First-principles data

Q: What does DFT-HSE06 give for orthorhombic Cs2Zn3S4 (Ibam)?
A: The computed smallest direct band-gap energy Eg,dir is 4.09 eV and the bandgap calculated with spin–orbit coupling (SOC) is 4.05 eV.

Q: What does HSE06+D3 give for cubic Nd3Au3Bi4 (I-43d) (remark: 4f levels left out)?
A: The computed smallest direct band-gap energy Eg,dir is 0.90 eV.